Calculated properties

At the r2SCAN level, Mo substituting for Pt in Al3Pt2 in P-3m1, No. 164 (1 in 18) shows a density of states within about 0.4 eV of the Fermi level of 0.266 states/eV per atom.